First-principles data

Compound  Case  Method  Remark  Result
zinc-blende silicon carbide  B_i defect  DFT-r2SCAN  -  nearest-neighbour distance d_NN of B (neighbour: C), charge +2 1.65 Å; nearest-neighbour distance d_NN of B (neighbour: C), charge +1 1.68 Å
bare amorphous InGaZnO4  reaction AlMe2* → AlMe* + Me* (further dissociation; following AlMe3 → AlMe2* + Me*; the grafted Al is bonded to two O of the surface), periodic surface cell, 1.16 nm²  r2SCAN+rVV10  not checked against measurements; one patch of a glass that a learned potential made  reaction energy -0.50 eV
O vacancy with 2 added F atoms near the amorphous Al2O3/bixbyite In2O3(001) interface  7.3 Å deep in bixbyite-phase In2O3, relative to interface 1  DFT-HSE06  one site in one model; not checked against measurements  binding energy (positive if bound) relative to 2 separate atoms of interstitial F 7.2 Å into the bixbyite In2O3 (Fermi level at the VBM of bixbyite In2O3) -1.67 eV; binding energy (positive if bound) relative to 2 separate atoms of interstitial F 7.2 Å into the bixbyite In2O3 (Fermi level at mid-gap of bixbyite In2O3) 3.53 eV; binding energy (positive if bound) relative to 2 separate atoms of interstitial F 7.2 Å into the bixbyite In2O3 (Fermi level at the CBM of bixbyite In2O3) 4.07 eV
O3 adsorbed on amorphous Al2O3 with 7.2 OH per nm²  coverage 0.90 per nm², intact  HSE06-D3//r2SCAN+rVV10  not checked against measurements; one small patch, and a learned potential made the glass; the surface is metastable, as it has a lower form  adsorbate binding energy E_b (more negative = stronger binding) -0.34 eV